Calculated properties

[RPBE//r²SCAN+rVV10] clean GaSb(110), etch step (*Sb)2(*SbCl)GaCl → the surface without it + GaCl(g) (GaCl leaving; once the site has reacted with 1 Cl2), lateral cell area of 1.58 nm² (remark: not checked against measurements): energy of reaction with the products at infinite separation = 0.89 eV, E_des(product) = 0.43 eV
[DFT-HSE06] AlN, substitutional Si impurity at the Al site complexed with a substitutional Y impurity at the Al site, charge 0, spin 1/2, about C1 symmetry, nucleus: Al with 4 N at 1.88 to 1.90 Å, 3.12 Å from the atom with the most spin (remark: the isotropic part lacks core polarization): ²⁷Al principal hyperfine constant Aii (smallest in magnitude) = 52.4 MHz, ²⁷Al principal hyperfine constant Aii (middle in magnitude) = 52.6 MHz, largest-magnitude principal component of A(²⁷Al) = 60.3 MHz
[r²SCAN+rVV10//rev-vdW-DF2] decomposition of surface-bound CH3CH2I to surface-bound CH2CH2I and H on Ir(111) with 4.8 coadsorbed I atoms per nm², simulation cell of 1.03 nm² in the surface plane (remark: the same calculation in rev-vdW-DF2 missed its lab check on clean surfaces' barriers; the layer rearranges into a higher form than its reference, and a lower one may exist): reaction barrier measured from the adsorbed reactant = 0.93 eV, activation energy of the reverse reaction from the separately adsorbed products = 0.98 eV, ETS − E(gas-phase reactant) = 0.17 eV, ETS(covered) − ETS(clean), both relative to the gas phase = 1.36 eV
[HISS] C replacing O, plus added H, near the interface of an amorphous SiO2 layer on amorphous InGaZnO4, within non-crystalline SiO2, 1.2 Å from interface no. 1 (remark: one site in one model; includes a wider rearrangement of the stack; an unsure charge correction; the passivant doesn't stay bonded at the defect; the defect moves or rebonds away from this site; not checked against measurements): Eb(H) at constant q = +4 (vs. free H atom, Eb > 0 means bound) = 1.96 eV
[harmonic transition-state theory on r²SCAN+rVV10//rev-vdW-DF2] RhH(CO)4(ads) → Rh(CO)4(ads) + H(ads) on Rh(111) at a CO precoverage of 6.0 nm⁻², simulation cell of 1.01 nm² in the surface plane (remark: the same calculation in rev-vdW-DF2 missed its lab check on clean surfaces' barriers; a ligand is bound by another atom than usual; the layer rearranges into a higher form than its reference, and a lower one may exist; the slab's lower magnetic state isn't used): log10 of the backward rate constant in site⁻¹ s⁻¹ at 300 °C and unit coverages = 3.9
[ωB97X-D3(BJ)] the gas-phase silylation Pt(CH3)2(cod) + SiHCl3 → Pt(SiCl3)(CH3)(cod) + CH4, cod: 1,5-cyclooctadiene: ΔSTS (298 K, 1 bar, singlet, step 1 of 2, vs. separated reactants) = -193.0 J/(mol K), zero-point correction to the barrier measured from the separated reactants for step 1 of 2 on the singlet pathway = 5.2 kJ/mol
[r²SCAN+rVV10] hydroxylated (-111) face of monoclinic-phase HfO2 with singly coordinated OH at 2.3 nm⁻² and bridging OH at 2.3 nm⁻², band of the bend of OH bonded to Hf (one mode per cell) at the reacting site before the step O-H* + ZrCl4 → O-ZrCl3* + HCl, lateral cell size 1.3 nm² (remark: not checked against measurements): IIR per cell (E ⊥ surface) = 28 km/mol
[HISS] an O vacancy near the interface of orthorhombic HfO2(100) on amorphous SiO2, 5.7 Å into the orthorhombic HfO2 from interface 2, at a site bonded to 3 Hf (remark: one site in one model; the same calculation in HSE06 missed its lab check): U_eff = E(q+1) + E(q−1) − 2E(q) at q = 0 = 1.38 eV, U_eff = E(q+1) + E(q−1) − 2E(q) at q = -1 = -0.06 eV
[DFT-HSE06] anatase TiO2, substitutional vanadium impurity at the Ti site, charge +2, spin 1/2, about C1 symmetry, nucleus: Ti with 6 O at 1.84 to 2.07 Å, 2.07 Å from the atom with the most spin (remark: a lower, rearranged state exists): integrated spin magnetization in the atom's Voronoi volume = -0.023 electrons, site-projected net spin of s character (PAW sphere) = -0.001 electrons, Np↑ − Np↓ in the atom's PAW sphere = -0.003 electrons, d-orbital spin population in the atom's PAW sphere = -0.023 electrons
[RPBE] CoAl [Pm-3m], in uniaxial strain normal to (111), lateral lattice held: true stress in tension at 1.2% strain = 3.99 GPa, true stress in tension at 3% strain = 9.14 GPa, true stress in tension at 6% strain = 15.9 GPa, true stress in tension at 9% strain = 20.8 GPa, true stress in tension at 12% strain = 24.3 GPa, true stress in tension at 15% strain = 26.6 GPa
[PBEsol ΔSCF on r²SCAN+rVV10 geometries] clean RuAl(110), surface Ru atom (bonded to 6 Al and 4 Ru, and to 2 C of the adsorbate; 0.2 Å above the adsorbate-free surface's top heavy atom) beside intact adsorbed CoCp2, adsorbed at an areal density of 1.00/nm² (remark: its lab check passed, but had no case like this; partly dissociated, with a bond stretched by over 18%; may be in another magnetic state; its calibration, in a metal, may not carry over; at best metastable, as a reacted form is lower): Ru 3d5/2 core-level binding energy relative to EF (calibrated against one experimental peak) = 279.01 eV
[HSE06 on r²SCAN geometries] amorphous oxide with a metal composition of In:Ga:Zn = 1:2:1, O atom (bonded to 3 Ga; 3.35 Å from the defect) at interstitial H (charge +1; as a hydroxyl; nearest metals Ga at 2.4 Å, Ga at 2.5 Å, Zn at 2.9 Å, In at 3.1 Å and Ga at 3.2 Å) (remark: such values missed their lab check; a learned potential made the glass): ¹⁷O quadrupolar coupling constant C_Q = 4.16 MHz
[DFT-PBEsol] single Ni adatom at an A step (with a square microfacet) of Cu(111) (remark: the same calculation in r2SCAN+rVV10 missed its lab check on metal adatoms): atomic adsorption energy at the ascending step edge, relative to the free atom (negative if bound) = -4.591 eV
[DFT-r2SCAN] Sc [No. 194], cleavage fracture on (0001) planes (remark: this method missed its lab check; a lower, probably false magnetic state was set aside; leaves out plastic flow and lattice trapping): K_Ic (Griffith) = 0.466 MPa m^0.5
[DFT-PBEsol] hydroxylated α-cristobalite SiO2(101) (single silanols, 4.9 OH/nm²), band of the rock of CH2 bonded to two C (mixed with the Si-O stretch of OH bonded to Ir and Si; bend of CH bonded to two C and Ir; the 2nd highest in wavenumber of 5 such; one mode per cell) at the reacting site after the step O-H* + Ir(EtCp)(cod) → O-Ir(cod)* + EtCpH (cod = 1,5-cyclooctadiene), lateral cell size 1.6 nm² (remark: such values missed their lab check in r2SCAN+rVV10; another conformer than in r2SCAN+rVV10; the product may have lower forms): harmonic normal-mode frequency = 821 1/cm
[LAK ΔSCF on r²SCAN geometries] amorphous oxide with a metal composition of In:Ga:Zn = 2:1:1, O atom (neighbours In at 2.07 Å (which has 7 O), In at 2.11 Å (5 O), In at 2.11 Å (5 O); 2.39 Å from the defect) at an O vacancy holding one H (charge -1; as H on metal; the missing O was bonded to 1 In, 2 Ga and 1 Zn; nearest metals Ga at 1.6 Å, Ga at 1.6 Å, Zn at 2.1 Å, In at 2.1 Å and In at 3.7 Å) (remark: not checked against measurements; a learned potential made the glass; it may ionize in a larger cell; metals trap two of the electrons, and in HSE06 such forms are almost never as stable as charge +1; without the cell's charged background, about 0.2 eV higher per unit of positive charge): O 1s XPS binding energy shift vs. the mean over O atoms in the defect-free film = -0.37 eV
[r²SCAN-D4/SMD//B3LYP-D4] aqueous cleavage of the Si-Cl bond of Si(OSiH3)3-Cl (a cluster model of SiO2 with leftover Cl) by F⁻, associative pathway, 3 additional explicit waters, etchant concentration 1 mol/L (remark: this method missed its lab check; the change with temperature is unreliable): per-bond log10 TST rate (rate in s⁻¹) for 1 M etchant at T = 80 °C = 5.7
[DD-PBE0 on HSE06 geometries] baddeleyite (ZrO2), substitutional Ga impurity at the Zr site complexed with a substitutional Ta impurity at the Zr site, q = +1, S = 1/2, approximately C1 symmetry (remark: a lower, rearranged state exists): total spin population on the Ga atoms = -0.01 electrons, total spin population on the O atoms = 1.03 electrons, total spin population on the Ta atoms = 0.00 electrons, total spin population on the Zr atoms = -0.03 electrons
[r²SCAN+rVV10] rock-salt PbSe [No. 225], substitutional Al impurity at the Pb site: Bader charge on Al for defect charge state q = +1 = 2.22 e
[PBEsol on r²SCAN geometries] Nb2N [P-31m], Ti migration by the vacancy mechanism, on Nb's site, paired with a vacancy of Nb (remark: not checked against measurements): Eb(solute–vacancy), with Eb > 0 for attraction = -0.01 eV
[ωB97M-V/SMD//B3LYP-D4] intermediate 1 for H3PO4-assisted Si-N hydrolysis of SiF3-NHSi(OH)3 (Si3N4 cluster model) in water, 3 further explicit waters, etchant at 1 mol/L, associative path; at this point: adduct: WBI of the Si–N bond to the leaving group = 0.77, IAO charge on the central Si atom = 1.98 e, IAO partial charge of the leaving nitrogen atom = -1.21 e, Wiberg bond order of the new Si–O bond = 0.46
[DFT-PBEsol] hydroxylated wurtzite ZnO(0001) slab carrying 5.6 bridging OH groups per square nanometer, band of the O-H stretch of OH bonded to three Zn (3 modes per cell) at the reacting site before the step O-H* + HfCl4 → O-HfCl3* + HCl, lateral cell size 1.1 nm² (remark: the slab has an unscreened polarization field): avg. bond length (stretching bonds) = 0.971 Å
[r²SCAN+rVV10] SrTiO3/CaTiO3 superlattice (perovskite structure, (001) orientation), 1/3 superlattice, fully relaxed, space group Pmc2₁, pseudocubic axes with a ≤ b (remark: not checked against measurements): lattice parameter a = 3.839 Å, unit-cell edge length b = 3.839 Å, unit cell parameter c = 3.826 Å, cell volume per formula unit = 56.37 Å³, ⟨B–X–B⟩ angle (B = octahedral cation, X = bridging anion) = 157.6 deg, largest absolute difference between a cell angle and 90° = 0.5 deg
[r²SCAN ΔSCF on r²SCAN+rVV10 geometries] clean Ge(100)-p(2×2) with buckled dimers, Ga atom (bonded to 3 C, and to Ge of the surface) of intact adsorbed GaEt3, adsorbed at an areal density of 0.78/nm² (remark: not checked against measurements; at best metastable, as a reacted form is lower): core-electron binding-energy shift, Ga 2p3/2, relative to Ga bonded to 3 C in GaEt3 gas = -2.28 eV, initial-state part of the Ga 2p3/2 shift (relative to Ga bonded to 3 C in gaseous GaEt3) = 0.05 eV, final-state (screening) part of the Ga 2p3/2 shift (relative to Ga bonded to 3 C in gaseous GaEt3) = -2.33 eV
[DFT-r2SCAN] Os [No. 194], Nb diffusing by the vacancy mechanism, substitutional on the Os site, paired with V_Os: QB(Nb, TS) from Bader charge analysis = 1.42 e, Nb magnetic moment at the saddle point = 0 Bohr magnetons, transition-state relaxation volume = 2.5 Å³, shortest Nb–Os separation in the transition-state geometry = 2.67 Å
[HSE06 on r²SCAN+rVV10 geometries] isolated slab with 6 metal-atom layers built from bulk antipolar Pbca Hf0.5Zr0.5O2 in the (100) orientation, indices in the a, b, c = 10.0, 5.2, 5.1 Å setting, Hf/Zr alternating plane by plane, after adsorption of 2 HCl per side per 27 Å² cell (remark: not checked against measurements; the bare film is only metastable; sensitive to the arrangement of H): ionisation energy change ΔIE from the bare film (bulk band-edge reference, two-face average) = 1.06 eV
[DFT-r2SCAN] Al3Zr [No. 139], substrate-free layer, 2.8 nm thick, parallel to the (001) plane, D0₂₃, 19 layers, double-sided Al termination with the cleavage plane 2.14 Å above the next Al/Zr layer, 300 K, conduction along [110] (remark: not checked against measurements): ballistic conductance per unit width = 16.3 G₀/nm, Sharvin conductance per unit area = 0.450 ×10¹⁵ S/m², specific ballistic conductance (G/A) divided by its bulk value = 1.05, relative conductivity σ/σ_bulk (constant-τ approximation, same τ for both) = 0.959
[binary-encounter-Bethe (BEB) theory on Hartree-Fock orbitals with an ωB97M-V threshold] gaseous Y(iPr)Cl2, name: dichloro(isopropyl)yttrium (remark: not checked against measurements): maximum total electron ionization cross section σ_max = 18.5 Å², electron energy at the ionization cross section maximum = 71 eV
[LAK ΔSCF on r²SCAN geometries] amorphous Ga-Zn-O with Ga:Zn = 5:1, Ga atom (with a share of the trapped electrons; neighbours O at 1.92, 1.95, 2.00 and 2.01 Å; nearest metal Ga at 2.53 Å; 1.65 Å from the defect) at an O vacancy (charge 0; the missing O was bonded to 3 Ga; nearest metals Ga at 1.5 Å, Ga at 1.6 Å, Ga at 2.3 Å, Ga at 3.4 Å and Ga at 3.4 Å) (remark: not checked against measurements; a learned potential made the glass): Ga 2p XPS binding energy shift vs. the mean over Ga atoms in the defect-free film = -0.57 eV
[ωB97M(2) with measured sublimation enthalpies] reaction NiCp(NO)(g) + 5 H2O2(g) → Ni(s) + 5 CO2(g) + 15/2 H2(g) + NO(g) (remark: the same calculation in ωB97M-V missed its lab check): ΔHr at 298 K = -13.59 eV
[DFT-r2SCAN] rhombohedral perovskite LaAlO3, H interstitial defect complexed with a H interstitial defect, charge 0, Ci symmetry, local vibrational mode: the highest of 5, mainly a stretch of H-H: change in harmonic vibrational wavenumber upon substituting deuterium for both hydrogen atoms in the defect = -1157.0 1/cm, ν(H)/ν(D) (harmonic, H → D at both defect H atoms) = 1.414
[transition-state theory with Eckart tunneling on ωB97M-V//ωB97X-D3(BJ) (ωB97X-V for some structures)] gas-phase Ni(dmap)2 + OH ⟶ Ni(CH3N(CH2)CH2CH(CH3)O)(dmap) + H2O, dmap: 1-dimethylamino-2-propoxide (remark: not checked against measurements; overstated, as the saddle lies below the reactants): common logarithm of the limiting high-pressure reaction probability per collision at 100 °C = -0.2, common logarithm of the limiting high-pressure reaction probability per collision at 200 °C = -0.7, common logarithm of the limiting high-pressure reaction probability per collision at 300 °C = -1.2, common logarithm of the limiting high-pressure reaction probability per collision at 400 °C = -1.5